First-principles data

Within DFT-r2SCAN, Pt3Ga2GeSi3 (Imm2) is found to have a heat of formation of -0.49 eV per atom. a Hf5Ir3B(0001) slab (P63/mcm) was studied in DFT-PBEsol, where its E_surf equals 2.02 J m⁻². Within r2SCAN+U, Y7Cu16TaO32 (P2) is found to have a volume of 10.7 Å^3/atom. Within DFT-HSE06, CsRbTaVN4 (I-4) is found to have a calculated minimum direct band gap of 2.24 eV and a calculated energy gap including spin-orbit interaction of 2.14 eV.